Calculated properties

* otherwise clean (110)-oriented GaAs surface, reaction Al(CH3)2* → AlCH3* + CH3* (decomposition of an adsorbed fragment; the group's CH3 moves to a surface Ga atom that is bonded to its site, and its Al atom bonds to a surface As atom that is two bonds from its site) at two bonded surface atoms (Ga-CH3 and As-Al(CH3)2), A = 1.35 nm² per surface cell: r2SCAN+rVV10 (remark: the surface rearranged as it relaxed) C-Ga distance at the transition state (a bond that the reaction forms) 2.03 Å, Al-As distance at the transition state (a bond that the reaction forms) 2.47 Å, Al-C distance at the transition state (a bond that the reaction breaks) 2.67 Å, lower bound on the transition state's imaginary frequency 59 cm-1